First-principles data

| formula | space group | system | functional | remark | result |
|---|---|---|---|---|---|
| ordered AlSb0.5As0.5 | P-4m2 | substitutional Ta on the Al site (TaAl), ordered alloy | r2SCAN+rVV10 with HSE06 band edges | such peaks were too low in GaN | photoluminescence peak energy for radiative recombination of a valence-band hole with the defect in charge state 0 0.54 eV |
| otherwise H-covered Si(110) | - | band of the wag of SiH2 bonded to Cl and Ge (one mode per cell) at the reacting site after the step SiH2Cl2(g) → SiH2Cl* + Cl* (at two bonded surface atoms (bare Si and bare Ge)), 1.3 nm² cell | DFT (PBEsol) | not checked against measurements; the product may have lower forms | IR band intensity per simulation cell (electric field along the surface normal) 76 km/mol |
| Si adatom on Zn(0001) | - | - | transition-state theory on r2SCAN+rVV10 | this method missed its lab check on barriers | k_hop per path along the easiest direction (T = 25 °C) 1.4e+10 s⁻¹; k_hop per path along the easiest direction (T = 100 °C) 4.6e+10 s⁻¹; k_hop per path along the easiest direction (T = 250 °C) 1.8e+11 s⁻¹ |
| CH3OH* → CH3O* + H* on acac-precovered Mo(321) (1.8 acac/nm²) | - | 1.67 nm² cell, acac: acetylacetonate | r2SCAN+rVV10//rev-vdW-DF2 | the same calculation in rev-vdW-DF2 missed its lab check on clean surfaces' barriers; the layer has a lower arrangement that the search missed; the clean surface's cell may differ in width | change in transition-state energy from the clean surface, with both energies relative to the gas -0.10 eV |
| interstitial O near the interface of HfO2/SiO2 on Si(001) | - | 2.0 Å into the amorphous SiO2 from interface 2, the first interface of SiO2 with HfO2, bonded to 2 Hf + 1 Si at charge -2 | r2SCAN meta-GGA | one site in one model; shallow levels aren't counted; the defect moves or rebonds away from this site | single stable charge state over the full range of E_F in the Si gap -2 e |
| initially bare 4H-SiC(11-20), after adsorbing 29.8 H per nm² | - | removal of one surface atom as SiH3(g), 1.07 nm² cell | HSE06//r2SCAN+rVV10 | not checked against measurements; a rebuilt layer, which a real surface needn't reach; an upper bound | minimum removal energy over the sites sampled, any ligands coming from the surface 3.71 eV |
| C at the Cu(111)‖3C-SiC(111) coincidence interface, SiC being Si-terminated | - | substituting for Cu 0.9 Å from the interface plane, one solute atom per 0.72 nm², matched at 13:9 surface cells, rotated by 13.9°, SiC strained by -1.4% and -1.4% | r2SCAN meta-GGA | not checked against measurements; an idealized interface, with no sites tried inside the SiC | segregation energy with respect to the interstitial solute in bulk Cu (negative if bound) -0.03 eV |
| bare GaN(10-10) surface | - | ordered monolayer of the thiol C12H10S (R-SH → RS* + H*, R = biphenyl-4-yl, H* on a surface anion), 3.04 molecules/nm², 1 per cell | r2SCAN+rVV10 on rev-vdW-DF2 geometries | this kind of calculation missed its lab check; such changes were mostly too negative | work function shift relative to the uncoated surface, from the vacuum potential step in the absence of band bending -0.66 eV |